* Ca3 Si4 Sr5 in Pm: r²SCAN + SOC (remark: The undoped crystal's own electrons and holes change the coefficient by 10 μV/K or more up to 10¹⁸ per cm³ at 600 K and up to 10¹⁹ at 900 K, and the second set's often at heavier doping and lower temperature too. Those values, of which some even have their sign reversed, hang on the gap, and on giving electrons and holes the same relaxation time. r2SCAN usually makes a gap too narrow. HSE06 gives these bands a gap of 0.84 eV) undoped Seebeck coefficient (second, 600 K) -5 μV/K
* 2H-molybdenum diselenide: HSE06 + SOC undoped Seebeck coefficient (a, 600 K) -177 μV/K, undoped Seebeck coefficient (c, 600 K) -426 μV/K
* Ag2 Ba2 P1 Sb1 in P-6m2: HSE06 + SOC undoped Seebeck coefficient (c, 300 K) -51 μV/K
* S1 Sc4 Te5 in C2/m: r²SCAN + SOC (remark: The undoped crystal's own electrons and holes change the coefficient by 10 μV/K or more up to 10²¹ per cm³ at 300 K, up to 10²¹ at 600 K and up to 10²¹ at 900 K, and the second set's often at heavier doping and lower temperature too. Those values, of which some even have their sign reversed, hang on the overlap, and on giving electrons and holes the same relaxation time. r2SCAN can close a real gap) undoped Seebeck coefficient (best conducting, 300 K) 13 μV/K, undoped Seebeck coefficient (best conducting, 600 K) 8 μV/K, undoped Seebeck coefficient (best conducting, 900 K) 3 μV/K, undoped Seebeck coefficient (second, 300 K) 3 μV/K
* Hf2 Ni1 S4 in Cm: HSE06 + SOC undoped Seebeck coefficient (best conducting, 600 K) -103 μV/K, undoped Seebeck coefficient (best conducting, 900 K) -150 μV/K, undoped Seebeck coefficient (second, 600 K) 102 μV/K, undoped Seebeck coefficient (second, 900 K) -115 μV/K, undoped Seebeck coefficient (third, 600 K) -180 μV/K, undoped Seebeck coefficient (third, 900 K) 121 μV/K
* Pt4 Sb4 Ti3 in I-42m: HSE06 + SOC undoped Seebeck coefficient (a, 600 K) 309 μV/K, undoped Seebeck coefficient (a, 900 K) 153 μV/K, undoped Seebeck coefficient (c, 600 K) -151 μV/K, undoped Seebeck coefficient (c, 900 K) 0 μV/K
* grumiplucite (Bi2HgS4): HSE06 + SOC undoped Seebeck coefficient (600 K) -483 μV/K
* Ge1 Te1 Zr1 in P4/nmm: HSE06 + SOC undoped Seebeck coefficient (300 K) 1 μV/K, undoped Seebeck coefficient (600 K) 0 μV/K, undoped Seebeck coefficient (900 K) 2 μV/K
* RbC8 in Fddd: r²SCAN + SOC (remark: The undoped crystal's own electrons and holes change the coefficient by 10 μV/K or more up to 10²¹ per cm³ at 300 K, up to 10²¹ at 600 K and up to 10²¹ at 900 K, and the second set's often at heavier doping and lower temperature too. Those values, of which some even have their sign reversed, hang on the overlap, and on giving electrons and holes the same relaxation time. r2SCAN can close a real gap. HSE06 gives these bands no gap) undoped Seebeck coefficient (b, 300 K) -7 μV/K
* TiMo2Se4S2 in P3m1: r²SCAN + SOC (remark: The undoped crystal's own electrons and holes change the coefficient by 10 μV/K or more up to 10²⁰ per cm³ at 300 K, up to 10²⁰ at 600 K and up to 10²¹ at 900 K, and the second set's often at heavier doping and lower temperature too. Those values, of which some even have their sign reversed, hang on the overlap, and on giving electrons and holes the same relaxation time. r2SCAN can close a real gap. HSE06 gives these bands a gap of 0.05 eV) undoped Seebeck coefficient (c, 300 K) -20 μV/K, undoped Seebeck coefficient (c, 600 K) 172 μV/K, undoped Seebeck coefficient (c, 900 K) 217 μV/K
* P2S7 in P-1: r²SCAN + SOC undoped Seebeck coefficient (best conducting, 900 K) 324 μV/K, undoped Seebeck coefficient (second, 900 K) -1093 μV/K, undoped Seebeck coefficient (third, 900 K) 852 μV/K
* O11 Sn4 Sr4 in P1: r²SCAN + SOC undoped Seebeck coefficient (900 K) -8 μV/K
* IrGa2 in Cmcm: r²SCAN + SOC (remark: The undoped crystal's own electrons and holes change the coefficient by 10 μV/K or more up to 10²¹ per cm³ at 300 K, up to 10²¹ at 600 K and up to 10²¹ at 900 K, and the second set's often at heavier doping and lower temperature too. Those values hang on the overlap, and on giving electrons and holes the same relaxation time. HSE06 gives these bands no gap) undoped Seebeck coefficient (a, 900 K) 2 μV/K, undoped Seebeck coefficient (b, 300 K) 7 μV/K, undoped Seebeck coefficient (b, 900 K) 18 μV/K
* orthorhombic antimony selenide: HSE06 + SOC undoped Seebeck coefficient (600 K) -535 μV/K
* h-gallium telluride: HSE06 + SOC undoped Seebeck coefficient (c, 900 K) 194 μV/K
* Bi3 In5 S12 in C2/m: HSE06 + SOC undoped Seebeck coefficient (second, 900 K) -11 μV/K